HSE06 gives Ge3NiPt4Sr2 [P-4m2] a density of states within about 0.4 eV of the Fermi level of 0.494 states/eV per atom.

PBEsol gives a Li-on-Cu substitution in AlCuPt2 [P4/mmm] (1-in-8 replacement) a density of states within about 0.4 eV of the Fermi level of 0.224 states/eV per atom.

r²SCAN gives Sc3O [P63/mcm] a density of states within about 0.4 eV of the Fermi level of 1.004 states/eV per atom.

v2-sregTM gives a La-on-Y substitution in AuSiY [P6_3mc] (1-in-8 replacement) a density of states within about 0.4 eV of the Fermi level of 0.437 states/eV per atom.

r²SCAN predicts that an Ir-on-Sc substitution in CSc2 [P-3m1] (1-in-18 replacement) has a density of states within about 0.4 eV of the Fermi level of 0.596 states/eV per atom.

PBEsol predicts that a P-on-N substitution in Ca2CoN2Ni [P4_2/mnm] (1-in-8 replacement) has a density of states within about 0.4 eV of the Fermi level of 0.516 states/eV per atom, a spin polarisation near the Fermi level of -3.77 %, a net spin moment of the cell of 2.482 μB and a largest spin moment on one atom of 0.881 μB.

SOGGA predicts that a neutral missing Sn atom (12-fold site) in LaRhSn5 [P4/mmm] (28 atoms per supercell) has a density of states within about 0.4 eV of the Fermi level of 0.491 states/eV per atom.

HSE06 predicts that a neutral missing La atom in CCoLa [P4_2/mmc] (24 atoms per supercell) (remark: doubtful) has a density of states within about 0.4 eV of the Fermi level of 0.376 states/eV per atom.

TM predicts that Al8AsGa24N27P4 [P3m1] has a density of states within about 0.4 eV of the Fermi level of 0.043 states/eV per atom.

r²SCAN predicts that Sn substituting for In in HfIn2 [P4/mmm] (1 in 16) has a density of states within about 0.4 eV of the Fermi level of 0.636 states/eV per atom.

HSE06 gives a neutral missing Al atom (next to 8 Al and 4 Ta) in Al5Ta4 [I4/mmm] (27 atoms per supercell) a density of states within about 0.4 eV of the Fermi level of 0.322 states/eV per atom.

r²SCAN+D3(BJ)-ATM predicts that CaCu3Mg3 [P6_3/m] has a density of states within about 0.4 eV of the Fermi level of 0.350 states/eV per atom.

r²SCAN gives a neutral missing Te atom (5-fold site) in Te2Y [P4/nmm] (24 atoms per supercell) a density of states within about 0.4 eV of the Fermi level of 0.346 states/eV per atom.

r²SCAN predicts that neutral Se on the S site (site 5 of 7) in Nb2S7SeW2 [P1] (24 atoms per supercell) has a density of states within about 0.4 eV of the Fermi level of 0.448 states/eV per atom.

HSE06 gives a Cl-on-C substitution in anti-CdI2-type CTa2 (x_Cl = 11.1%) a density of states within about 0.4 eV of the Fermi level of 0.309 states/eV per atom.

r²SCAN+SOC gives GeHf3 [P1] a density of states within about 0.4 eV of the Fermi level of 0.793 states/eV per atom.

r²SCAN gives V substituting for Hf (site 1 of 3) in Hf3Ti2Se9Te [P3m1] (1 in 9) a density of states within about 0.4 eV of the Fermi level of 0.241 states/eV per atom, a spin polarisation near the Fermi level of 26.78 %, a net spin moment of the cell of 1.364 μB and a largest spin moment on one atom of 1.600 μB.

r²SCAN+rVV10 predicts that Bi5Se8 [F-43m] (remark: doubtful: the average over energy may be far from the value at the Fermi level itself, and can even change the other way) has a density of states within about 0.4 eV of the Fermi level of 0.361 states/eV per atom.

r²SCAN predicts that C5Si3TaTi [Cm] has a density of states within about 0.4 eV of the Fermi level of 0.189 states/eV per atom and an energy of mixing from Ti2Si3C5 and Ta2Si3C5 in the Cm structure of -12.14 meV/atom.

TM gives Nb2PdSe6 [C2/m] a density of states within about 0.4 eV of the Fermi level of 0.222 states/eV per atom.

PBEsol gives a neutral Cu-on-Sb antisite in EuCuSb [P63/mmc] (24-atom cell) (remark: doubtful: the average over energy may be far from the value at the Fermi level itself, and can even change the other way) a density of states within about 0.4 eV of the Fermi level of 2.252 states/eV per atom and a spin polarisation near the Fermi level of 90.59 %.

PBEsol predicts that a W-on-Mo substitution in D019 Co3Mo [P6_3/mmc] (x_W = 16.7%) has a density of states within about 0.4 eV of the Fermi level of 0.894 states/eV per atom, a spin polarisation near the Fermi level of -1.78 %, a net spin moment of the cell of 4.661 μB and a largest spin moment on one atom of 0.325 μB.

r²SCAN predicts that S substituting for O in Cu6InO8 [I4/mmm] (1 in 16) has a density of states within about 0.4 eV of the Fermi level of 0.434 states/eV per atom.

optB88-vdW predicts that a neutral Ge interstitial in GePRu2Sr [I4mm] (25 atoms per supercell) has a density of states within about 0.4 eV of the Fermi level of 0.362 states/eV per atom.

HSE06 predicts that a neutral missing Mg atom (11-fold site) in BaMg6Zn4 [P-6m2] (33 atoms per supercell) has a density of states within about 0.4 eV of the Fermi level of 0.379 states/eV per atom.

HLE17 gives Al8Cu2IrRu [C222] a density of states within about 0.4 eV of the Fermi level of 0.392 states/eV per atom.

HSE06 gives a Co-on-Ni substitution in Al4NiPt2Ru [I4/mmm] (1-in-4 replacement) a density of states within about 0.4 eV of the Fermi level of 0.240 states/eV per atom.

GAM predicts that Fe substituting for Ru in Sc2RuAgC [P4/mmm] (1 in 6) has a density of states within about 0.4 eV of the Fermi level of 0.599 states/eV per atom, a spin polarisation near the Fermi level of -8.13 %, a net spin moment of the cell of 0.913 μB and a largest spin moment on one atom of 1.951 μB.

r²SCAN predicts that AgCu2MnSe4 [I-42m] has a density of states within about 0.4 eV of the Fermi level of 0.548 states/eV per atom, a spin polarisation near the Fermi level of 41.03 % and a largest spin moment on one atom of 3.314 μB.

HSE06 gives a Co-on-In substitution (site 1 of 2) in InSb [Cmcm] (x_Co = 16.7%) (remark: doubtful: the cells may differ in a second way, such as a distortion that only some of them made, so their differences needn't come from the stated change) a density of states within about 0.4 eV of the Fermi level of 0.350 states/eV per atom.

HISS predicts that a neutral Pt-on-Pd antisite in ScPt5Pd2 [I4/mmm] (32-atom cell) has a density of states within about 0.4 eV of the Fermi level of 0.616 states/eV per atom.

HSE12 gives a Mn-on-Ti substitution in GeNbTi [P4/nmm] (1-in-8 replacement) a density of states within about 0.4 eV of the Fermi level of 0.421 states/eV per atom.